Computed values

crystal; symmetry; system; method; remark; result
LiAg; P3m1; +3% strain applied along the [112̄0] axis; WC; doubtful; energy relative to the unstrained structure 0.178 meV per atom
Te2As2S; C2/m; +1.2% biaxial strain in the (100) plane; DFT (LDA); -; "energy relative to the unstrained structure 2.219 meV per atom; direction-averaged in-plane stress σip (positive for tension) 1.170 GPa"
Hf₅NbC₆; C2/m; ε_biax = +1.2% in the (001) plane; PET-OMAD-S (machine-learned potential); -; "energy relative to the unstrained structure 4.693 meV per atom; direction-averaged in-plane stress σip (positive for tension) 5.136 GPa"
MgSnGe₂Sb₄; Cm; +3% strain along [010], no Poisson relaxation; DFT (r2SCAN); doubtful; energy relative to the unstrained structure 4.996 meV per atom
MgZnGe₂O₆; R3; ε_biax = +2% in the (0001) plane; rigid-ion Morse (force field); -; "energy relative to the unstrained structure 11.32 meV per atom; direction-averaged in-plane stress σip (positive for tension) 8.989 GPa"
C15 TaV2; Fd-3m; +2% uniaxial strain along [001]; MACE-MPA-0 (machine-learned potential); -; "energy relative to the unstrained structure 5.070 meV per atom; axial stress under uniaxial loading (tensile positive) 5.298 GPa"
cubic BaSnO3; Pm-3m; +1.5% uniaxial strain along [110], other dimensions held; PBE+rVV10L; -; "energy relative to the unstrained structure 2.399 meV per atom; axial stress under uniaxial loading (tensile positive) 3.833 GPa"
In₂GaP₃; P3m1; +2.4% shear deformation between [11̄00] and [112̄0]; MACE-MPA-0 (machine-learned potential); -; "energy relative to the unstrained structure 1.499 meV per atom; shear stress σs 0.806 GPa"
Al₂S₃; R3̄c; ε_biax = +1.5% in the (0001) plane; PET-MAD-S 1.6 (machine-learned potential); -; "energy relative to the unstrained structure 5.255 meV per atom; direction-averaged in-plane stress σip (positive for tension) 3.198 GPa"
Ca₂HgSb; Fm3̄m; ε_biax = +3% in the (111) plane; PET-OMat-S (machine-learned potential); -; "energy relative to the unstrained structure 9.144 meV per atom; direction-averaged in-plane stress σip (positive for tension) 1.668 GPa"
ordered W₀.₁₂₅Mo₀.₈₇₅N; P3m1; ε_biax = +0.5% in the (0001) plane; MACE-MPA-0 (machine-learned potential); -; "energy relative to the unstrained structure 0.829 meV per atom; direction-averaged in-plane stress σip (positive for tension) 2.563 GPa"
TaW₃Ag; Cm; -1% strain applied along the [001] axis; PET-OMAD-S (machine-learned potential); -; "energy relative to the unstrained structure 1.766 meV per atom; axial stress under uniaxial loading (tensile positive) -3.459 GPa"
Ni₂P; P6̄2m; -3.6% strain applied along the [0001] axis; MACE-MPA-0 (machine-learned potential); -; "energy relative to the unstrained structure 4.889 meV per atom; axial stress under uniaxial loading (tensile positive) -3.712 GPa"
Ga₂Al₂N₃As; P3m1; +2% strain applied along the [112̄0] axis; CHGNet 0.3.0 (machine-learned potential); doubtful: it relaxed to a cell whose proportions differ from the given one's by over 8%; "energy relative to the unstrained structure 1.716 meV per atom; axial stress under uniaxial loading (tensile positive) 2.113 GPa"
ZrWS₄; P6̄m2; ε_biax = +1% in the (0001) plane; PBE+D3(BJ); -; "energy relative to the unstrained structure 2.374 meV per atom; direction-averaged in-plane stress σip (positive for tension) 2.211 GPa"
SnCdO₂; Cm; ε_biax = -1% in the (010) plane; rev-vdW-DF2; -; "energy relative to the unstrained structure 0.963 meV per atom; direction-averaged in-plane stress σip (positive for tension) -0.944 GPa"
ordered Hf₀.₅Ti₀.₅Si₂; Amm2; ε_biax = +1.5% in the (001) plane; PET-OMat-S (machine-learned potential); -; "energy relative to the unstrained structure 6.080 meV per atom; direction-averaged in-plane stress σip (positive for tension) 4.111 GPa"
HfSnGe₄Si₂O₁₆; Cm; under biaxial strain of -3% in the (100) plane, other dimensions fixed; DFT (r2SCAN); -; "energy relative to the unstrained structure 43.30 meV per atom; direction-averaged in-plane stress σip (positive for tension) -24.82 GPa"
Ta₆CN₂; P312; +2.4% strain along [0001], no Poisson relaxation; PET-OMAD-S (machine-learned potential); -; "energy relative to the unstrained structure 9.879 meV per atom; axial stress under uniaxial loading (tensile positive) 9.590 GPa"
GeSi₂; C2/c; ε_biax = -3.6% in the (001) plane; GFN1-xTB (tight binding); -; "energy relative to the unstrained structure 33.91 meV per atom; direction-averaged in-plane stress σip (positive for tension) -6.890 GPa"
Sr₂HfZrO₆; P4/mcc; ε_biax = +0.75% in the (001) plane; SevenNet-l3i5 (machine-learned potential); -; "energy relative to the unstrained structure 1.377 meV per atom; direction-averaged in-plane stress σip (positive for tension) 2.057 GPa"
CoNiSi4; R-3m; +1.5% uniaxial strain along [11-20], other dimensions held; optB88-vdW; doubtful: it includes the strain energy of another functional's geometry; energy relative to the unstrained structure -2.425 meV per atom
V₄CN₃; Pm3̄m; -3.6% strain along [001], no Poisson relaxation; GFN1-xTB (tight binding); -; "energy relative to the unstrained structure 9.645 meV per atom; axial stress under uniaxial loading (tensile positive) -13.42 GPa"
LaH₂F; P6/mmm; +2% strain applied along the [112̄0] axis; MS2; -; "energy relative to the unstrained structure 2.019 meV per atom; axial stress under uniaxial loading (tensile positive) 1.990 GPa"
SiO₂; C222₁; ε_biax = -4.5% in the (100) plane; non-SCC DFTB (tight binding); -; "energy relative to the unstrained structure 17.29 meV per atom; direction-averaged in-plane stress σip (positive for tension) -4.834 GPa"
PbAs₂S₄; Pnma; ε_biax = +1.5% in the (010) plane; DFT-PBE; -; "energy relative to the unstrained structure 0.744 meV per atom; direction-averaged in-plane stress σip (positive for tension) 0.418 GPa"
In₅AlAs₆; Cm; +3% strain applied along the [100] axis; DFT (r2SCAN); -; "energy relative to the unstrained structure 6.638 meV per atom; axial stress under uniaxial loading (tensile positive) 2.564 GPa"
W₂CuAl₅; P4/mmm; ε_biax = +1.6% in the (110) plane; DFT-PBE; doubtful: the result may have an error that comes from the set-up or the analysis; energy relative to the unstrained structure 8.118 meV per atom
YScAl₂N₄; P2/m; under biaxial strain of -1.5% in the (001) plane, other dimensions fixed; SevenNet-0 (machine-learned potential); -; "energy relative to the unstrained structure 8.458 meV per atom; direction-averaged in-plane stress σip (positive for tension) -8.534 GPa"
NaLiCo2O4; Pmm2; -0.8% uniaxial strain along [001]; PET-OMAD-S (machine-learned potential); -; "energy relative to the unstrained structure 0.116 meV per atom; axial stress under uniaxial loading (tensile positive) -0.452 GPa"
Sn3Si; P3m1; -2.25% uniaxial strain along [0001], other dimensions held; GFN1-xTB (tight binding); -; "energy relative to the unstrained structure 4.521 meV per atom; axial stress under uniaxial loading (tensile positive) -1.994 GPa"
ZrVW; Imma; ε_biax = -1.2% in the (010) plane; PET-OMAD-S (machine-learned potential); -; "energy relative to the unstrained structure 3.003 meV per atom; direction-averaged in-plane stress σip (positive for tension) -2.574 GPa"